scalar-relativistic CCSD(T) gives an isolated pair of neutral Co and I atoms (lowest electronic state found, relative to the separate atoms) (remark: not checked against measurements) a pair potential V(r) at r = 0.9 Å of 258.2 eV, a pair potential V(r) at r = 1 Å of 158.9 eV, a pair potential V(r) at r = 1.1 Å of 99.07 eV, a pair potential V(r) at r = 1.2 Å of 63.98 eV, a pair potential V(r) at r = 1.3 Å of 41.10 eV and a pair potential V(r) at r = 1.4 Å of 25.83 eV.
r2SCAN+rVV10 gives a free-standing (011) film of 8 cation layers cut from polar orthorhombic (Pca21) Hf0.5Zr0.5O2 (polar axis c, Hf and Zr in alternate planes, 1×2 cell, with 1 × (O²⁻ added on the positive face and O²⁻ taken off on the negative face) per 75 Å² cell) (remark: not checked against measurements) a mean nearest-neighbor cation–anion distance in cation layer 1 from the polarization's positive face of 2.075 angstrom, a mean nearest-neighbor cation–anion distance in cation layer 2 from the polarization's positive face of 2.151 angstrom, a mean nearest-neighbor cation–anion distance in cation layer 3 from the polarization's positive face of 2.152 angstrom, a mean nearest-neighbor cation–anion distance in cation layer 4 from the polarization's positive face of 2.143 angstrom, a mean nearest-neighbor cation–anion distance in cation layer 5 from the polarization's positive face of 2.139 angstrom and a mean nearest-neighbor cation–anion distance in cation layer 6 from the polarization's positive face of 2.136 angstrom.
r2SCAN+rVV10 gives the reaction O-H* + TaCl5 → O-TaCl4* + HCl (first ligand exchange) on hydroxylated monoclinic-phase HfO2 (001), bridging OH site density 7.6 per nm² (1.06 nm² cell) (remark: this method missed its lab check on barriers; a lower path may exist; other bonds change too) a barrier for the back reaction of the adsorbed products of 0.78 eV.
r2SCAN+rVV10 on rescaled rev-vdW-DF2 geometries gives a substitutional Ge impurity at a lattice site 5.2 Å beneath the (110) surface of Rh (remark: the same calculation in rev-vdW-DF2 missed its lab check on pure metals) an E_f(Ge_Rh) with respect to solid Ge and Rh of -0.88 eV.
r2SCAN+rVV10//rev-vdW-DF2 gives the decomposition of surface-bound BH3 to surface-bound BH2 and H on Mo(110) with 23.2 coadsorbed B atoms per nm² (1.12 nm² cell) (remark: the same calculation in rev-vdW-DF2 missed its lab check on clean surfaces' barriers) an activation barrier relative to the adsorbed reactant of 0.13 eV, an ETS − E(gas-phase reactant) of -1.96 eV and a ΔΔE_TS (covered − clean, each vs. gas phase) of 0.86 eV.
r2SCAN+rVV10 on r2SCAN geometries gives an Ru atom inserted into amorphous Ta2O5 (charge +3, mean over cells) (remark: not checked against measurements; a learned potential made the glass; a lower path may be missing) an Em (10 Å, from lowest-energy site) of 2.41 eV.
ωB97M-V/SMD//B3LYP-D4 predicts that the aqueous oxidation of the Si-Ge bond of Si(GeH3)(OH)2-GeH3 (a cluster model of SiGe) by peracetic acid with HF (3 further explicit waters, etchant at 1 mol/L, its parts already together, multistep oxidation) (remark: this method missed its lab check; the change with temperature is unreliable; ωB97M-V's barriers for Ge and SiGe are far above those from measured etch rates) has a Gibbs free energy barrier at 80 °C (largest rise from the reactants or any preceding minimum) of 93.1 kJ/mol and a log10(k_Eyring/s⁻¹) per bond at 80 °C with 1 mol/L pre-associated etchant of -0.9.
RPBE-D3//r2SCAN+rVV10 gives tBuCOOH adsorbed on α-cristobalite SiO2(101) with 2.4 OSiMe3 and 2.4 OH per nm² (coverage 0.61 per nm², intact) (remark: not checked against measurements; one of several forms of this termination; at best metastable, as a reacted form is lower in r2SCAN+rVV10) an adsorption energy E_ads (negative = exothermic) of -0.62 eV.